1. Sn2CdPbSe3S [Cm]: CAM-B3LYP (remark: doubtful: it includes the strain energy of another functional's geometry) alloy formation enthalpy from the C2/m parent compounds PbCdSn2Se4 and PbCdSn2S4 2.398 meV per atom